First-principles data

1. an O dangling bond (backed by three Hf) near the interface of amorphous HfO2 on monolayer WS2, 1.5 Å into the amorphous HfO2 from interface 2: HISS (remark: one site in one model; a metastable level in HSE06; the defect moves or rebonds away from this site; the same calculation in HSE06 missed its lab check) Fermi level at the +1/0 charge-state crossover, relative to the monolayer WS₂ VBM 0.45 eV